Simulation summary

bixbyite yttrium(III) oxide, Sn at the Y position, q = +1, Y site (6 × O, 2.28 Å); DFT (r2SCAN) (remark: such values missed their lab check, which had only other elements); initial-state Y 3d BE shift vs. the perfect crystal (avg. of 6 atoms, 3.5 Å from defect center) 0.37 eV; initial-state Y 3d BE shift vs. the perfect crystal (avg. of 3 atoms, 4.0 Å from defect center) 0.28 eV